First-principles data

PBEsol + harmonic transition-state theory on rescaled RPBE geometries and vibrations predicts that oxygen interstitial migration in cubic nickel (No. 225) (ferromagnetic, under 1 bar each of H2O and H2, as if the solution stayed dilute and no compound formed) (remark: the same calculation in RPBE missed its lab check on diffusivities) has a log10 of the permeability in atoms/(m s) (100 °C) of -29.9, a log10 of the permeability in atoms/(m s) (400 °C) of -7.4 and a log10 of the permeability in atoms/(m s) (800 °C) of 3.2.
B3LYP-D4/C-PCM predicts that the hydrolysis of the Si–C bond in Si(OH)3-CH(SiH3)2 (a cluster model of SiC or SiCO) by water in aqueous solution (3 further explicit waters, in pure water, associative path) (remark: this method missed its lab check) has a Gibbs energy rise at 25 °C (between the two points that set ωB97M-V's barrier) of 165.5 kJ/mol.
DD-PBE0 on HSE06 geometries gives an indium vacancy defect paired with a hydrogen interstitial in monoclinic IGZO (No. 10) (Ga and Zn ordered in rows, charge -1, spin 1/2, on the In site with 6 O at a mean 2.19 Å, about Cs symmetry, nucleus: O with 1 Zn at 2.02 Å and 2 In at 2.22 to 2.23 Å, with the most spin) an isotropic ¹⁷O hyperfine coupling a of -50.1 MHz, an axial ¹⁷O hyperfine coupling b (A∥ = a + 2b) of -133 MHz, a quadrupole coupling eQVzz/h of ¹⁷O of -14.6 MHz and a net spin on the atom (in its Voronoi cell) of 0.923 electrons.
LAK on r²SCAN geometries gives an O atom (bonded to 1 In, 1 Ga and 1 Zn; 3.23 Å from the defect) at interstitial H (charge -1; as H on metal; nearest metals Ga at 1.6 Å, Ga at 2.4 Å, Zn at 2.4 Å, Zn at 2.9 Å and In at 3.2 Å) in non-crystalline In–Ga–Zn oxide with [In]:[Ga]:[Zn] = 5:1:6 (remark: such values missed their lab check; a learned potential made the glass; usually not the lowest form at this charge) a quadrupole coupling C_Q of ¹⁷O of 4.54 MHz.
RPBE on rescaled rev-vdW-DF2 geometries predicts that a layer of atomic N on the Ni/Si-terminated NiSi(111) surface (axes b < a < c, 5.2 N atoms/nm²) (remark: the same calculation in rev-vdW-DF2 missed its lab check on pure metals; the layer reconstructs the surface, and other reconstructions may be lower) has a mean adsorption energy per N atom (N taken from gaseous NH3 minus 3/2 H2, negative if exothermic) of 0.48 eV.
r²SCAN on r²SCAN+rVV10 geometries predicts that a Pca2_1 HfO2 (011) slab in vacuum (8 cation layers) (polar axis c, with 1 × (F⁻ added on the positive face and O replaced by F on the negative face) per 37 Å² cell) (remark: not checked against measurements) has a surface energy (mean of both faces, relative to the crystal and free HF and H2O at 0 K) of 1.02 J/m2, an energy relative to the bulk monoclinic (P21/c) phase and free HF and H2O at 0 K of 356.2 meV per cation, an energy of the crystal that it was cut from relative to the bulk monoclinic (P21/c) phase of 61.7 meV per cation and a vacuum level at the polarization's positive face minus that at its negative face of 2.08 eV.
r²SCAN+SOC predicts that tetragonal pentaniobium trisilicide (No. 140) (r2SCAN structure) has a ballistic conductance per area (across the (001) plane) of 0.420 ×10¹⁵ S/m², a ballistic conductance per area (across the (100) plane) of 0.402 ×10¹⁵ S/m², a ballistic conductance per area (across the (110) plane) of 0.408 ×10¹⁵ S/m², a ballistic conductance per area (across the (101) plane) of 0.411 ×10¹⁵ S/m² and a ballistic conductance per area (across the (111) plane) of 0.412 ×10¹⁵ S/m².
ωB97M-V//PBE0-D3(BJ) predicts that the gas-phase reaction HfCl3(NEtMe) → HfCl2(NEtMe) + Cl (remark: not checked against measurements) has a bond dissociation enthalpy at 298 K of 515.6 kJ/mol, a Gibbs energy of reaction at 298 K and 1 bar of 476 kJ/mol, a Gibbs energy of reaction at 500 K and 1 bar of 448 kJ/mol and a Gibbs energy of reaction at 700 K and 1 bar of 421 kJ/mol.